Calculated properties

rhombohedral Mg₃V₂O₈ (0001) [R3̄m, rhombohedral] (9.1 Å film) was studied in HSE, where its ionization potential (IP) equals 8.00 eV.
monoclinic Ca₂ScOsO₆ (010) [P2₁/c, monoclinic] (5.6 Å film) was studied in r²SCAN (remark: not the ground state), where its ionization potential (IP) equals 4.76 eV.
A neutral N vacancy (site 1 of 3) in Zr7C2N5 [P-1] (28-atom cell, from the pure elements) was studied in r2SCAN+D3(BJ)-ATM (remark: doubtful: it includes the strain energy of another functional's geometry), where its E_form equals 3.55 eV.
Within r²SCAN, a neutral missing Ge atom (VGe) (site 5 of 5) in trigonal Si₈Ge₅Sn₃ [P3m1, trigonal] (64-atom cell) is found to have an average outward breathing displacement of the defect's nearest neighbours of -0.239 Å and a greatest distance moved by any host atom of 0.305 Å.
monoclinic FePd₂Ni₅ [C2/m, monoclinic] was studied in GGA-PBEsol, where its DOS within ~0.4 eV of E_F equals 1.216 states/eV per atom, its spin polarisation in the vicinity of the Fermi level equals -46.04 % and its largest atomic spin magnetic moment equals 2.707 μB.
trigonal Zr₂O (112̄0) [P3̄m1, trigonal] (8.2 Å film) was studied in HSE, where its DOS within ~0.2 eV of E_F equals 0.420 states/eV per atom.
Within HSE, substitutional In on the Al site (InAl) (3-fold site) in hexagonal YAl₃C₃ [P6₃/mmc, hexagonal] (1 in 18) is found to have a theoretical largest gap near E_F of 0.688 eV and a theoretical energy gap between occupied and unoccupied states of 0.688 eV.
Within r²SCAN, Pb4Cd2S3Se3 [C2/m] is found to have a minimum nearest-neighbour distance of 2.713 Å.
Within GGA-PBEsol, P substituting for O (next to 2 Mg and 4 Zn) in Mg2ZnO3 [I4/mmm] (1 in 15) is found to have a substitution energy of 6.85 eV.
tetragonal LaRhGeO (101) [P4/nmm, tetragonal] (11.1 Å film) was studied in GGA-PBEsol, where its γ_surf equals 1.42 J m⁻².
Within HSE, a neutral missing Al atom (VAl) in monoclinic GaAlAs₂ [Cm, monoclinic] (40-atom cell, from the pure elements) (remark: doubtful: it includes the strain energy of another functional's geometry) is found to have an E_form of 1.85 eV.
orthorhombic Ba₅S₄Te [Immm, orthorhombic] was studied in B1WC, where its theoretical band-gap energy equals 2.61 eV.
The (11-20) surface of NaAgCdSe2 [P3m1] (8.7 Å film) was studied in vdW-DF-cx, where its theoretical band-gap energy equals 1.34 eV.
rhombohedral Ta₇Cr₆ [R3̄m, rhombohedral] was studied in r²SCAN, where its DOS within ~0.4 eV of E_F equals 0.757 states/eV per atom.
The (11-20) surface of MnIr3 [P-6m2] (8.0 Å film) was studied in GGA-PBEsol (remark: doubtful), where its DOS within ~0.2 eV of E_F equals 1.139 states/eV per atom, its spin polarisation in the vicinity of the Fermi level equals 12.14 % and its largest atomic spin magnetic moment equals 3.377 μB.
monoclinic MnFe₃Co (010) [Cm, monoclinic] (7.9 Å film) was studied in GGA-PBEsol, where its mean distance to the closest neighbouring atom equals 2.378 Å, its slab thickness d between the centres of the outermost atoms equals 5.965 Å and its minimum nearest-neighbour distance equals 2.352 Å.
Within r²SCAN, a neutral missing Ba atom (VBa) in tetragonal BaPd₂Ag₄ [I4/mmm, tetragonal] (28-atom cell, from the pure elements) is found to have an E_form of 2.39 eV.
monoclinic Ga₄N₂PAs [Cm, monoclinic] was studied in DFT-LDA, where its DOS within ~0.2 eV of E_F equals 0.105 states/eV per atom.
orthorhombic Ni₃AgCu₄ [Pmm2, orthorhombic] was studied in GGA-PBEsol, where its DOS within ~0.4 eV of E_F equals 1.015 states/eV per atom, its spin polarisation in the vicinity of the Fermi level equals -5.61 % and its largest atomic spin magnetic moment equals 0.081 μB.
Within r²SCAN, the (11-20) surface of Cs4HgP2 [R-3m] (9.2 Å film) is found to have an ionization potential (IP) of 2.35 eV.
tetragonal Cu₂PtNiAl₄ [P4/mmm, tetragonal] was studied in MACE-MPA-0 (machine-learned potential), where its formation enthalpy equals -0.51 eV per atom.
Within HSE, a neutral missing Si atom (VSi) (site 2 of 2) in tetragonal SnSi₂Ge₃ [P4̄m2, tetragonal] (24-atom cell, from the pure elements) (remark: doubtful: it includes the strain energy of another functional's geometry) is found to have an E_form of 2.07 eV.
orthorhombic Mn₂CoAl₂B₂ [Cmmm, orthorhombic] was studied in DFT-LDA, where its DOS within ~0.2 eV of E_F equals 0.503 states/eV per atom, its spin polarisation in the vicinity of the Fermi level equals 25.89 % and its largest atomic spin magnetic moment equals 0.373 μB.
Substitutional Hf on the Y site (HfY) in trigonal YPdZn [P31m, trigonal] (1 in 9) was studied in HSE, where its substitution energy equals 0.90 eV.
rhombohedral Sn₃SiS₆ [R3, rhombohedral] was studied in HSE, where its harmonic average of the effective mass of holes over crystal directions equals 0.859 m_0.
Substitutional Br on the Se site (BrSe) in a sheet of WMoS₃Se (1 in 6) was studied in GGA-PBEsol (remark: doubtful), where its vacuum work function equals 3.81 eV.
Cd substituting for Ag in Ba2AgZn3 [Fmmm] (1 in 4) was studied in HSE (remark: doubtful: it includes the strain energy of another functional's geometry), where its substitution energy equals -0.05 eV.
orthorhombic Sc₂Cu₂Sn (110) [Cmmm, orthorhombic] (11.9 Å film) was studied in GGA-PBEsol, where its DOS within ~0.2 eV of E_F equals 0.778 states/eV per atom.
Within GGA-PBEsol, Li6Be3SiGe2 [Imm2] is found to have a crystal density of 2.767 g/cm³, a mean distance to the closest neighbouring atom of 2.489 Å, a length of lattice vector a of 4.091 Å, a b lattice parameter of 12.27 Å, a unit-cell edge length c of 5.784 Å and a mean interatomic distance between silicon and its 8 nearest neighbouring atoms of 2.489 Å.
rhombohedral MnPdS₂ (112̄0) [R3̄m, rhombohedral] (7.8 Å film) was studied in r²SCAN, where its vacuum work function equals 5.05 eV.
Within AM05, triclinic Pb₂CdS₂Se [P1, triclinic] is found to have a theoretical largest gap near E_F of 0.756 eV and a theoretical energy gap between occupied and unoccupied states of 0.756 eV.
monoclinic BaUTe₄ (110) [C2/m, monoclinic] (11.1 Å film) was studied in PBEsol+D3(BJ)-ATM, where its vacuum work function equals 4.41 eV.